Simulation summary

YNi4As2 (space group P42/mnm), (001) surface, 9.3 Å film by LDA => vacuum work function 4.5 eV
tetragonal Ir₄Zn₅ (space group I4/mmm, #139), (110) slab, 5.6 Å thick layer by r²SCAN => vacuum work function 5.2 eV
orthorhombic Sc₄PdGa₃ (space group Pmm2, #25), V_Ga[0] (site 3 of 3), calculated in a cell of 32 atoms by r²SCAN => average outward displacement of the defect's nearest neighbors -0.040 Å, maximum host-atom displacement 0.120 Å
gamma′-Ni3Al (space group Pm-3m) by PBEsol+DMFT => highest long-lived on-site d-electron moment in the paramagnetic (PM) phase 0.154 Bohr magnetons, maximum equal-time d-shell moment 0.999 Bohr magnetons, quasiparticle mass renormalisation 1.656
orthorhombic Gd₃InO₆ (space group Cmc2₁, #36), Gdᵢ[0], relative to the pure elements, supercell of 40 atoms by PET-OMat-S (machine-learned potential) => energy of formation 1.4 eV
monoclinic Al₅NAs₄ (space group Cm, #8), Fᵢ[0], relative to the pure elements, supercell of 30 atoms by vdW-DF3-opt1 (remark: doubtful: it includes the strain energy of another functional's geometry) => energy of formation -3.8 eV
tetragonal ordered Ga₀.₅Al₀.₅Sb (space group I4̄2d, #122), (110) slab, 4.3 Å thick layer by HSE => theoretical band gap Eg 1.8 eV
tetragonal HfRuPtSi₂ (space group I4̄m2, #119), Ru_Pt[0], relative to the pure elements, supercell of 45 atoms by GGA-PBEsol => energy of formation 0.2 eV
NiB4 (space group R-3m), P substituting for B (7-fold site), 1 in 52 by GGA-PBEsol => ΔE_sub 1.7 eV
tetragonal ScZrTiAl (space group P4/nmm, #129), (100) slab, 6.2 Å thick layer by r²SCAN => E_surf 1.6 J m-2
wurtzite-stannite MgCu₂SiSe₄, Au_Cu, substituted fraction x = 1/8 by GGA-PBEsol => ΔE_sub 0.6 eV
LiNbO3-type ZnGeO₃, As_Zn, substituted fraction x = 1/8 by r2SCAN+rVV10 (remark: doubtful: it includes the strain energy of another functional's geometry) => ΔE_sub 4.6 eV
rhombohedral Y₈CP₃Se₃ (space group R3̄m, #166), Cᵢ[0], calculated in a cell of 30 atoms by r²SCAN => maximum host-atom displacement 0.664 Å
tetragonal Ti₂Ag₅ (space group I4/mmm, #139), (110) slab, 8.2 Å thick layer by HSE (remark: doubtful: it includes the strain energy of another functional's geometry) => E_surf 1.4 J m-2
Ba2CdWO6 (space group I4/m) by DD-RSH-CAM => theoretical maximum gap around the Fermi energy 5.755 eV, theoretical highest occupied to lowest unoccupied eigenvalue gap 5.755 eV
tetragonal Y₄RuPt₃ (space group P4/mmm, #123), V_Pt[0] (site 1 of 2), relative to the pure elements, supercell of 32 atoms by vdW-DF2 (remark: doubtful: it includes the strain energy of another functional's geometry) => energy of formation 2.2 eV
orthorhombic Pd₂Sn, Al_Sn, substituted fraction x = 1/8 by r²SCAN => average DOS within approximately ±0.4 eV of the Fermi level 0.314 states/eV per atom
InBiS (space group C2/m), sheet, 2 layers by MS-PBEl => E_vac − E_VBM 4.7 eV
tetragonal TaCo₃ (space group I4/mmm, #139) by HISS => average DOS within approximately ±0.4 eV of the Fermi level 0.285 states/eV per atom, spin polarization near the Fermi level -7.99 %, max. atomic spin moment ms 1.877 Bohr magnetons
rhombohedral K₂MgC₂O₆ (space group R3̄m, #166), B_C, substituted fraction x = 1/8 by r²SCAN => ΔE_sub -0.8 eV
BaTiSe3 (space group P3m1), (11-20) surface, 9.0 Å film by GGA-PBEsol => E_vac − E_VBM 4.0 eV
orthorhombic CsTe (space group Pbam, #55), Bi_Te, substituted fraction x = 1/16 by PET-OMat-S+D3(BJ) (machine-learned potential) => ΔE_sub 1.3 eV
rhombohedral K₂B₂ZrO₆ (space group R3̄m, #166), Sr_K, substituted fraction x = 1/8 by HSE (remark: doubtful: it includes the strain energy of another functional's geometry) => ΔE_sub 0.4 eV
tetragonal Ti₂PdSi₂ (space group P4/mbm, #127) by MS-B86bl (remark: doubtful: it includes the strain energy of another functional's geometry) => formation energy -0.8 eV per atom
monoclinic Y₅ZrN₆ (space group C2/m, #12), C_N (site 1 of 2), substituted fraction x = 1/18 by r²SCAN => average DOS within approximately ±0.4 eV of the Fermi level 0.103 states/eV per atom
tetragonal Mg₂TiPd₉ (space group P4/mmm, #123), Sc_Ti, substituted fraction x = 1/4 by rev-vdW-DF2 => average DOS within approximately ±0.4 eV of the Fermi level 0.853 states/eV per atom
monoclinic Lu₄S₅O₃ (space group Cm, #8) by HSE => effective mass of electrons 0.98 m_e
Sr2Hf3S8 (space group C2/m) by r²SCAN => lattice parameter along the a axis 14.32 Å, b-axis lattice constant 7.570 Å, c-axis lattice parameter 6.477 Å
Sc3Ni7P4 (space group C2/m), neutral Ni vacancy (site 1 of 4), 28-atom cell by LDA => average DOS within approximately ±0.4 eV of the Fermi level 0.619 states/eV per atom
monoclinic Ti₄Mo (space group P2₁/m, #11), (010) slab, 4.4 Å thick layer by GGA-PBEsol => vacuum work function 3.9 eV
orthorhombic La₂Y₂SnGeO (space group Cmcm, #63) by r²SCAN => formation energy -1.6 eV per atom
tetragonal SrY₂F₈ (space group P4/mmm, #123), V_F[0], calculated in a cell of 33 atoms by r²SCAN => net magnetic moment of the simulation cell (spin only) 1 Bohr magnetons, max. atomic spin moment ms 0.065 Bohr magnetons